[r²SCAN] amorphous indium gallium zinc oxide with an atomic ratio of In:Ga:Zn = 1:3:2, O atom (bonded to 2 Ga and 1 Zn; 2.72 Å from the defect) at an O vacancy (charge 0; the missing O was bonded to 2 In, 1 Ga and 1 Zn; nearest metals In at 1.8 Å, In at 1.9 Å, Ga at 2.2 Å, Zn at 2.5 Å and Ga at 3.6 Å) (remark: not checked against measurements; a learned potential made the glass; with the core hole its sign may differ): initial-state ΔBE(O 1s) vs. the O mean in the defect-free film = -0.10 eV, O 1s BE shift (initial state only, same atom, defective minus pristine) = 0.22 eV